Computed values

At the TASK level, In<sub>2</sub>SbAsS<sub>6</sub>Se<sub>2</sub> (No. 1) shows a hole mass (harmonic mean over directions) of 1.217 m_e.